First-principles data

Task: estimate the r²SCAN, quasi-harmonic to first order result for MnP-type platinum monogermanide.
Answer: direction-averaged linear expansion coefficient α_L(300 K) computed with the r2SCAN functional 11.8 ppm/K, mean α_L (r²SCAN, 300–1000 K) 12.2 ppm/K, Grüneisen γ (300 K, r²SCAN) 2.29 and (∂P/∂T)_V at 300 K (r2SCAN) 5.54 MPa/K

Q: What does r²SCAN give for the Ca2Ga3 (001) surface in Immm?
A: The work function φ is 2.10 eV.